Simulation summary

gas-phase PtCl2⁺ production via e⁻ + PtCl2(CO) → PtCl2⁺ + CO + 2e⁻ was studied in B2GP-PLYP-D3(BJ)//ωB97X-D3(BJ) (remark: not checked against measurements), where its minimum energy thermochemically required for the reaction at 0 K equals 12.23 eV. Within optB86b-vdW, a parallel bilayer of WSi2N4 on MoSi2N4 in AbBcBbA BcCaCcB stacking (site letters run upward, cations lowercase and anions uppercase, layers constrained to equal in-plane lattice constants) (remark: not checked against measurements) is found to have a vacuum-aligned VBM (upper-side vacuum) of -5.306 eV and a conduction band minimum relative to the top vacuum level of -3.661 eV. Within transition-state theory on r²SCAN+rVV10, the reaction N-H* + Ta(NMe2)5 → N-Ta(NMe2)4* + HNMe2 (Ta(NMe2)5 = pentakis(dimethylamido)tantalum) on amorphous Si3N4 with 4.3 NH2 and 4.3 NH per nm² (1.16 nm² cell, gas at 10 Pa) (remark: this method missed its lab check on sticking probabilities; its edge-sharing tetrahedra may be unusually reactive; one patch of a glass that a learned potential made; the slab has a lower form) is found to have a common logarithm of the net per-site reaction rate in s⁻¹ at 150 °C, competition from other reactions ignored of 1.2, a common logarithm of the net per-site reaction rate in s⁻¹ at 250 °C, competition from other reactions ignored of 0.3, a common logarithm of the net per-site reaction rate in s⁻¹ at 350 °C, competition from other reactions ignored of -0.3 and a common logarithm of the net per-site reaction rate in s⁻¹ at 450 °C, competition from other reactions ignored of -0.7. Within TASK on r²SCAN geometries, the F-43m GaAs host with carbon incorporated at 3.12% of the arsenic lattice positions (6.9×10²⁰ cm⁻³) (neutral dopants arranged periodically, fixed undoped r2SCAN cell, without spin-orbit interaction) (remark: not checked against measurements) is found to have a doping-induced shift of the lowest level of the split conduction band edge of -0.178 eV, a spectral weight (split conduction band edge, lowest level) of 80 %, a ΔE of the second-lowest split CBM level (doped minus undoped) of 0.300 eV and a Bloch spectral weight of the next-to-lowest level of the split CB edge of 17 %. A surface Ti atom (bonded to 5 N, and to C of the adsorbate; 0.1 Å below the adsorbate-free surface's top heavy atom) beside intact adsorbed AlEt3 on bare TiN(100) (coverage 0.86 per nm²) was studied in r²SCAN ΔSCF on r²SCAN+rVV10 geometries (remark: its lab check passed, but had no case like this; its calibration, in a metal, may not carry over), where its Ti 2p3/2 BE (vs. EF, one-point calibration to experiment) equals 454.78 eV. The etch step (*Si)2(*SiCl)Si• + IF5(g) → (*Si)2(*SiCl)SiF + IF4(g) (the dangling bond taking F from IF5) on Si(100)-(2×1), with one Cl on each dimer atom (1.18 nm² cell) was studied in RPBE//r²SCAN+rVV10 (remark: r2SCAN+rVV10 missed its lab check on barriers; semilocal DFT tends to lower or remove radicals' barriers), where its barrier height measured from the adsorbed state equals -0.02 eV and its transition-state energy vs. reactants at infinite separation equals 0.19 eV. Within B2GP-PLYP-D3(BJ)//ωB97X-D3(BJ), the gas-phase dissociative electron attachment e⁻ + C2F5CH2OH → CF3CFCH2OH⁻ + F (parent molecule: 2,2,3,3,3-pentafluoro-1-propanol) (remark: not checked against measurements) is found to have a minimum energy thermochemically required for the reaction at 0 K of 3.14 eV. Within r²SCAN-D4//ωB97X-D3(BJ), the gas-phase dissociative ionization e⁻ + YMe3 → YMe2 + CH3⁺ + 2 e⁻ (remark: not checked against measurements) is found to have a minimum energy thermochemically required for the reaction at 0 K of 12.72 eV. Within HSE06 hybrid DFT, HfO2 (polar orthorhombic, No. 29) doped with In and Nb on 6.25% and 6.25% of the cation sites respectively (zero external stress, one Hf28In2Nb2O64 SQS supercell, one domain, index 1 for the long axis and 3 for the polar axis, pointing along P relative to fluorite) (remark: not checked against measurements) is found to have a piezoelectric coefficient e33 of -1.38 C/m², a piezoelectric coefficient e31 of -2.35 C/m², a piezoelectric coefficient e32 of -1.51 C/m², a piezoelectric coefficient e15 of -0.37 C/m² and a piezoelectric coefficient e24 of 0.57 C/m². Within HSE06 on r²SCAN+rVV10 geometries, a monolayer of SnS2 atop a polar Ga2S3 monolayer isostructural with α-In2Se3 (1×1 cell on a 1×1 polar layer, mismatch taken up by the polar layer, as its dipole flips from pointing away from SnS2 to pointing at it) (remark: not checked against measurements) is found to have a shift of the SnS2 valence band maximum relative to that of the polar layer of -1.601 eV, a Δ[E_CBM(SnS2) − E_CBM(polar layer)] of -1.729 eV and an average ESP shift at SnS2 sites relative to polar-layer sites of 1.576 V. Randomly located oxygen interstitial defects (O_i) in cubic Mo3Al (space group Pm-3n, No. 223) (concentration of 6.2 per 100 host sites) was studied in r²SCAN on PBEsol geometries, where its N(EF) equals 0.47 states/(eV atom). The reaction [C11H19O2]* + Mo(CO)6 → [C11H19O2]Mo(CO)5* + CO at a full inhibitor layer of 2,2,6,6-tetramethyl-3,5-heptanedione (enol) (bound by Hthd + OH* → C11H19O2* + H2O; 1.8 per nm²) on amorphous Al2O3 with 7.2 OH per 100 Å² of surface (A = 1.11 nm² per cell) was studied in ωB97M-V//r²SCAN+rVV10 (remark: not checked against measurements; one patch of a glass that a learned potential made; the slab has a lower form), where its ETS − E(separated reactants) equals 1.43 eV, its barrier height measured from the adsorbed state equals 1.89 eV, its ΔE_rxn (separated reactants → adsorbed products) equals 0.79 eV and its ΔE, separated reactants → separated products equals 1.00 eV. Within transition-state theory on HSE06-D3(BJ)//r²SCAN+rVV10, HfCl4 adsorbed on a full inhibitor layer of (dimethylamino)trimethylsilane (bound by SiMe3(NMe2) + H* → SiC3H9* + C2H7N; 3.4 per nm²) on amorphous TiO2 with 4.1 OH per 100 Å² of surface (1.46 nm² surface unit cell, gas-phase pressure of 10 Pa) (remark: not checked against measurements; it binds more strongly between the inhibitors; one patch of a glass that a learned potential made; rates may be too high at low temperature; with estimated vibrations) is found to have a log10 of the equilibrium fractional coverage by the intact molecule at 250 °C, ignoring reactions of -8.0. the second transition state in the aqueous cleavage of the Ge-Ge bond of GeH(GeH3)(OH)-GeH3 (a cluster model of germanium) by HF2⁻ (3 further explicit waters, etchant at 1 mol/L, direct path with no adduct; at this point: 2 H transfers) was studied in B3LYP-D4/C-PCM, where its interatomic distance r(Ge-Ge) for the bond to the departing group equals 4.009 Å and its magnitude of the imaginary wavenumber equals 1153 cm^-1. Within ωB97X-D3(BJ), gaseous RuCl(NH2)⁻ (quartet, anion of: amidochlororuthenium) is found to have a zero-point energy of 0.652 eV, a lowest vibrational frequency in the harmonic approximation of 84 cm^-1 and a maximum harmonic vibrational wavenumber of 3630 cm^-1. low-quartz SiO2(0001), initially bare with surface Si-O-Si linkages, after 3.5 O per square nanometer are each substituted with 2 Cl (surface area of 1.44 nm² per cell) was studied in r²SCAN+rVV10 (remark: a rebuilt layer, which a real surface needn't reach), where its pre-modification mean Bader charge of surface Si that becomes bonded to 1 added Cl equals 3.35 e, its q_Si from Bader analysis, averaged over surface Si with 1 bonded added Cl, after modification equals 3.30 e, its mean interatomic distance, prior to modification, along the Si–O back bonds that stay intact, for surface Si binding 1 added Cl equals 1.608 Å and its final mean length of surviving Si–O back bonds at surface Si coordinated by 1 added Cl equals 1.611 Å. The reaction Cl* + H* → HCl(g) (recombinative desorption) at the two atoms of one dimer (Si-Cl and Ge-H) on otherwise bare Si(001)-(2×1) (A = 2.36 nm² per surface cell) was studied in r²SCAN+rVV10 (remark: this method missed its lab check on barriers; a lower path may exist; no saddle was found), where its energy barrier equals 2.49 eV. The reaction Hf(OCH3)3* + F* → Hf vacancy + HfF(OCH3)3(g) at a top Hf atom (originally bonded to 5 F and 1 O) on amorphous HfO2 with 6.7 F per nm² (1.19 nm² cell) was studied in HSE06-D3(BJ)//r²SCAN+rVV10 (remark: not checked against measurements; one patch of a glass that a learned potential made; the surface is metastable, as it has a lower form), where its E_des of the etch product equals 4.93 eV. COOH adsorbed on the Co/Si termination of CoSi2(110) was studied in RPBE//rev-vdW-DF2 (remark: the same calculation in rev-vdW-DF2 missed its lab check), where its formation energy w.r.t. H2O(g) + CH4(g) + H2(g) equals 1.89 eV. Within ωB97M-V//ωB97X-D3(BJ), the gas-phase dissociative ionization e⁻ + GaCl2(StBu) → GaCl(StBu)⁺ + Cl + 2 e⁻ (remark: not checked against measurements) is found to have a minimum energy thermochemically required for the reaction at 0 K of 11.21 eV. Within LC-ωPBE-D3(BJ)/SMD//B3LYP-D4, Si-Si scission by F⁻(aq) (Si model cluster: SiH2F-SiH3) (explicit solvation by 3 further H2O, 1 mol dm⁻³ etchant, associative mechanism as an alternative to the lowest route found) (remark: this method missed its lab check; rough, as a constrained structure stands in for a saddle) is found to have a Gibbs energy of activation at 25 °C taken as the largest increase from the reactants or any preceding minimum of 85.7 kJ/mol. Within LAK on r²SCAN geometries, an O atom (bonded to 2 In and 2 Zn; 3.74 Å from the defect) at an O vacancy holding two H (charge +2; as one H on metal and a hydroxyl; the missing O was bonded to 4 In; nearest metals In at 2.3 Å, In at 2.3 Å, In at 2.3 Å, In at 2.6 Å and Ga at 3.6 Å) in a-InGaZnO4 (low density, 5.53 g/cc) (remark: such values missed their lab check; a learned potential made the glass) is found to have a ¹⁷O quadrupole coupling C_Q (eQV_zz/h) of 1.02 MHz. the gas-phase reaction Ca(nacnac)2 → Ca(nacnac) + nacnac (nacnac: N,N'-dimethyl-2,4-pentanediiminato) was studied in a collision-limit estimate on PBE0-D3(BJ) (remark: not checked against measurements), where its upper limit of log10 k∞ (k∞ in s⁻¹) at 200 °C equals -24.6, its upper limit of log10 k∞ (k∞ in s⁻¹) at 300 °C equals -16.7 and its upper limit of log10 k∞ (k∞ in s⁻¹) at 400 °C equals -11.1. Within r²SCAN with semicore states, a Zn atom (bonded to 4 O at 1.91 to 2.22 Å) in amorphous In-Ga-Zn-O (In:Ga:Zn = 5:1:6) (melt-quench model no. 1, without defects) (remark: such values missed their lab check; a learned potential made the glass) is found to have an electric quadrupole interaction constant C_Q(⁶⁷Zn) of 28.0 MHz. Oxygen at an interstitial site in cubic Ta (space group Im-3m, No. 229) (lowest-energy site, O coordinated by 6 Ta, O from H2O with H2 released) was studied in r2SCAN meta-GGA (remark: this method missed its lab check on heats of solution), where its dissolution energy neglecting zero-point vibrations equals -1.67 eV and its zero-point-corrected energy of solution ΔE_sol equals -1.89 eV. Ta(NH)F_ad + H_ad → Ta(NH)_ad + HF_ad on TaN(10-11) (ε phase, N-terminated) was studied in harmonic transition-state theory on RPBE//rev-vdW-DF2 (remark: a reactant or product has no intact minimum), where its lg(kf/s⁻¹) at 200 °C, site-normalised, unit coverages equals -25.4, its lg(kf/s⁻¹) at 300 °C, site-normalised, unit coverages equals -18.5 and its lg(kf/s⁻¹) at 400 °C, site-normalised, unit coverages equals -13.6. Within detailed balance with unit sticking on RPBE//rev-vdW-DF2, AlH2F adsorbate on RuAl(100), Al-terminated (remark: the same calculation in rev-vdW-DF2 missed its lab check on binding energies) is found to have a log10 of the rate constant for desorption in s⁻¹ at 200 °C of -1.9, a log10 of the rate constant for desorption in s⁻¹ at 300 °C of 1.5 and a log10 of the rate constant for desorption in s⁻¹ at 400 °C of 3.8. the gas-phase dissociative ionization e⁻ + YCl3(OMe2) → YCl2(OMe2)⁺ + Cl + 2 e⁻ was studied in PBE0-D3(BJ)//ωB97X-D3(BJ) (remark: not checked against measurements), where its minimum energy thermochemically required for the reaction at 0 K equals 10.98 eV. The reaction MoCl5 → MoCl5* (between the inhibitors) at a full inhibitor layer of iodoethane (bound by EtI → C2H4* + I* + ½ H2; 2.7 per nm²) on W(110) (clean surface) (1.48 nm² surface unit cell, gas-phase pressure of 10 Pa) was studied in transition-state theory on optB88-vdW//r²SCAN+rVV10 (remark: not checked against measurements; from a constrained structure, not a true saddle; the adsorbed precursor is ionized, so this holds only at about one per cell; the inhibitors move aside, over an unknown barrier; the top may be a constrained point on the way into the layer; with estimated vibrations), where its Arrhenius parameter Ea for the rate constant from the adsorbed state at 400 °C equals 0.23 eV, its log k (base 10, k in s⁻¹) for the surface reaction from the adsorbed state at 400 °C equals 10.4 and its log10(forward TOF / s⁻¹) at 400 °C, without the back reaction equals 4.1. Within r2SCAN meta-GGA, wurtzite Al0.75Sc0.25N with 4.17% Zn and 4.17% Si on the cation sublattice (0 GPa, Al32Sc12Si2Zn2N48 quasirandom supercell, single configuration) is found to have a stiffened longitudinal acoustic velocity along c of 9.20 km s⁻¹. Within ωB97M-V/SMD//B3LYP-D4, Si–O bond cleavage in SiF3-OSiH3 (SiO2 cluster model) by two HF molecules in aqueous solution (microsolvated by 3 additional H2O, c(preassociated etchant) = 1 mol/L, associative path) (remark: this method missed its lab check) is found to have an E_elec(RC) rel. to isolated reactants of -26.9 kJ/mol, an electronic energy of the first transition state (Si–F bond formation with hydrogen transfer) with respect to the isolated reactants of -23.9 kJ/mol, an electronic energy of INT1 (adduct) relative to the isolated reactants of -59.2 kJ/mol, an electronic energy of the second transition state relative to the separated reactants (Si-F forms and 2 H transfers) of -41.5 kJ/mol, an electronic energy of the second intermediate (adduct) relative to the isolated reactants of -84.9 kJ/mol and a ΔEel(TS3, Si–O cleavage + H transfer) vs. separated reactants of -62.3 kJ/mol. a two-atom system of uncharged He and N in free space (lowest state identified, atoms colliding head-on, vs. initial relative kinetic energy) was studied in scalar-relativistic Hartree-Fock (remark: not checked against measurements), where its distance of closest approach at 1000 eV equals 0.1143 Å and its distance of closest approach at 3000 eV equals 0.0506 Å.